Simulation summary

ZrRu3C [Pm-3m] by r2SCAN meta-GGA => formation energy -0.37 eV per atom
GaAlWO6 [P42nm] by r2SCAN+rVV10 => formation energy -2.56 eV per atom
RbBiF6 [R-3] by r2SCAN meta-GGA => formation energy -2.40 eV per atom
Si3BC3P [P3m1] by r2SCAN meta-GGA => formation energy -0.28 eV per atom
NaHf4Ru3Au2 [P4/mmm] by r2SCAN meta-GGA => formation energy -0.66 eV per atom
α-HfNBr by r2SCAN+D4 => formation energy -1.94 eV per atom
Pd2PtZn3 [Cmmm] by r2SCAN meta-GGA => formation energy -0.61 eV per atom
ZrCuAs₂ [P4/nmm] by GGA-PBE => formation energy -0.60 eV per atom
LiZnPS₄ [I4̄] by r2SCAN+rVV10 => formation energy -0.79 eV per atom
Ba₅Ta₂Nb₂O₁₅ [P3̄m1] by r2SCAN meta-GGA => formation energy -3.25 eV per atom
ZnSc₂Al₂O₇ [Pm] by r2SCAN meta-GGA => formation energy -3.23 eV per atom
CaYCuI₆ [P312] by r2SCAN+rVV10 => formation energy -1.31 eV per atom